Calculated properties

Within HSE06 on r2SCAN geometries, a Zn atom (bonded to 3 O and 1 H; to 4 O without the defect; 1.79 Å from the defect) at an O vacancy holding one H (charge +1; as H on metal; the missing O was bonded to 4 Zn; nearest metals Zn at 1.9 Å, Zn at 1.9 Å, Zn at 2.1 Å, Zn at 2.6 Å and Zn at 3.2 Å) in amorphous In-Zn oxide (In:Zn = 1:5) (remark: such values missed their lab check; a learned potential made the glass) is found to have a quadrupole coupling C_Q of ⁶⁷Zn of -23.9 MHz. Within LAK on r2SCAN geometries, a Zn atom (bonded to 4 O; 3.70 Å from the defect) at interstitial H (charge -1; as a hydroxyl; nearest metals Zn at 2.4 Å, Zn at 2.5 Å, Zn at 2.5 Å, Zn at 2.6 Å and Ga at 2.8 Å) in amorphous Ga-Zn-O with Ga:Zn = 1:5 (remark: such values missed their lab check; a learned potential made the glass; metals trap two of the electrons, and in HSE06 such forms are almost never as stable as charge +1; includes a lasting rearrangement of the glass) is found to have a quadrupole coupling C_Q of ⁶⁷Zn of 16.0 MHz. A Zn atom (bonded to 5 O; to 4 O without the defect; 3.48 Å from the defect) at an O vacancy (charge 0; the missing O was bonded to 2 Ga and 1 Zn; nearest metals Zn at 1.5 Å, Ga at 1.6 Å, Ga at 2.5 Å, Zn at 3.0 Å and Ga at 3.3 Å) in amorphous Ga-Zn oxide (Ga:Zn = 1:1) was studied in HSE06 on r2SCAN geometries (remark: such values missed their lab check; a learned potential made the glass), where its quadrupole coupling C_Q of ⁶⁷Zn equals -27.3 MHz. A Zn atom (bonded to 4 O at 1.93 to 2.16 Å) in amorphous In-Ga-Zn oxide (In:Ga:Zn = 2:1:3) (defect-free, quenched sample 4) was studied in r2SCAN with semicore states (remark: such values missed their lab check; a learned potential made the glass), where its quadrupole coupling C_Q of ⁶⁷Zn equals 22.7 MHz. A Zn atom (bonded to 3 O; to 4 O without the defect; 1.85 Å from the defect) at an O vacancy (charge 0; the missing O was bonded to 1 In and 3 Zn; nearest metals In at 1.7 Å, Zn at 1.8 Å, Zn at 2.1 Å, Zn at 2.5 Å and In at 3.3 Å) in amorphous In-Zn-O with In:Zn = 1:3 was studied in HSE06 on r2SCAN geometries (remark: such values missed their lab check; a learned potential made the glass; it may ionize in a larger cell), where its quadrupole coupling C_Q of ⁶⁷Zn equals 16.5 MHz. Within r2SCAN with semicore states, a Zn atom (bonded to 4 O at 1.93 to 1.99 Å) in amorphous oxide with a metal composition of In:Ga:Zn = 5:1:6 (melt-quench model no. 6, without defects) (remark: such values missed their lab check; a learned potential made the glass) is found to have a quadrupole coupling C_Q of ⁶⁷Zn of 26.8 MHz. A Zn atom (bonded to 4 O; 2.50 Å from the defect) at interstitial H (charge +1; as a hydroxyl; nearest metals Zn at 2.4 Å, In at 2.5 Å, Zn at 2.5 Å, Ga at 2.6 Å and Zn at 2.7 Å) in amorphous oxide with a metal composition of In:Ga:Zn = 3:2:1 was studied in LAK on r2SCAN geometries (remark: such values missed their lab check; a learned potential made the glass), where its quadrupole coupling C_Q of ⁶⁷Zn equals 30.5 MHz. A Zn atom (bonded to 4 O; 3.71 Å from the defect) at interstitial H (charge +1; as a hydroxyl; nearest metals Zn at 2.4 Å, Zn at 2.4 Å, Zn at 2.5 Å, Zn at 2.6 Å and In at 2.8 Å) in amorphous In-Zn-O with In:Zn = 1:2 was studied in HSE06 on r2SCAN geometries (remark: such values missed their lab check; a learned potential made the glass), where its quadrupole coupling C_Q of ⁶⁷Zn equals -17.6 MHz. A Zn atom (bonded to 4 O; 3.59 Å from the defect) at two interstitial H from a split H2 (charge 0; as one H on metal and a hydroxyl; the metals nearest to either H are Zn at 1.9 Å, In at 1.9 Å, Ga at 2.4 Å, In at 2.5 Å and Zn at 3.2 Å) in amorphous InGaZnO4 of low density (4.75 g/cm³) was studied in LAK on r2SCAN geometries (remark: such values missed their lab check; a learned potential made the glass), where its quadrupole coupling C_Q of ⁶⁷Zn equals -17.3 MHz. Within r2SCAN with semicore states, a Zn atom (bonded to 4 O at 1.88 to 2.10 Å) (the higher in coupling of 2 such) in amorphous Ga-Zn-O with Ga:Zn = 1:2 (melt-quench model no. 7, without defects) (remark: such values missed their lab check; a learned potential made the glass) is found to have a quadrupole coupling C_Q of ⁶⁷Zn of 32.5 MHz. A Zn atom (bonded to 4 O; 3.76 Å from the defect) at an O vacancy (charge 0; the missing O was bonded to 1 Ga and 3 Zn; nearest metals Zn at 1.5 Å, Ga at 2.2 Å, Zn at 2.4 Å, Zn at 2.6 Å and Ga at 3.1 Å) in amorphous oxide with a metal composition of In:Ga:Zn = 1:3:6 was studied in LAK on r2SCAN geometries (remark: such values missed their lab check; a learned potential made the glass; it may ionize in a larger cell), where its quadrupole coupling C_Q of ⁶⁷Zn equals 22.1 MHz. A Zn atom (bonded to 5 O; to 4 O without the defect; 2.74 Å from the defect) at interstitial H (charge -1; as H on metal; nearest metals Zn at 1.8 Å, Ga at 1.8 Å, Zn at 2.2 Å, Zn at 2.5 Å and Zn at 2.7 Å) in amorphous oxide with a metal composition of In:Ga:Zn = 1:1:4 was studied in r2SCAN (remark: such values missed their lab check; a learned potential made the glass; usually not the lowest form at this charge), where its quadrupole coupling C_Q of ⁶⁷Zn equals -18.9 MHz and its field-gradient asymmetry η equals 0.58. Within LAK on r2SCAN geometries, a Zn atom (bonded to 5 O at 1.92 to 2.22 Å) in amorphous Ga-Zn-O with Ga:Zn = 5:1 (melt-quench model no. 3, without defects) (remark: such values missed their lab check; a learned potential made the glass) is found to have a quadrupole coupling C_Q of ⁶⁷Zn of -20.0 MHz. Within r2SCAN, a Zn atom (bonded to 4 O; 3.41 Å from the defect) at interstitial H (charge +1; as a hydroxyl; nearest metals Zn at 2.4 Å, Zn at 2.5 Å, Ga at 2.6 Å, Zn at 2.7 Å and Ga at 3.0 Å) in amorphous Ga-Zn oxide (Ga:Zn = 2:1) (remark: such values missed their lab check; a learned potential made the glass; includes a lasting rearrangement of the glass) is found to have a quadrupole coupling C_Q of ⁶⁷Zn of -27.1 MHz and a field-gradient asymmetry η of 0.44. Within r2SCAN, a Zn atom (bonded to 4 O and 1 H; to 4 O without the defect; 1.83 Å from the defect) at interstitial H (charge -1; as H on metal; nearest metals Zn at 1.7 Å, Zn at 1.8 Å, In at 3.0 Å, Ga at 3.0 Å and In at 3.2 Å) in amorphous In-Ga-Zn oxide (In:Ga:Zn = 2:1:2) (remark: such values missed their lab check; a learned potential made the glass; usually not the lowest form at this charge) is found to have a quadrupole coupling C_Q of ⁶⁷Zn of -19.1 MHz and a field-gradient asymmetry η of 0.83. A Zn atom (bonded to 4 O at 1.95 to 2.07 Å) (the higher in coupling of 2 such) in amorphous In-Zn oxide (In:Zn = 1:1) (defect-free, quenched sample 5) was studied in LAK on r2SCAN geometries (remark: such values missed their lab check; a learned potential made the glass), where its quadrupole coupling C_Q of ⁶⁷Zn equals -16.3 MHz.